compound  space group  case  functional  mean interatomic distance between tellurium and its 4 nearest neighbouring atoms [Å]
Ag4Si2TeSSe4  Pmc21  2 + 2 superlattice  HSE  2.653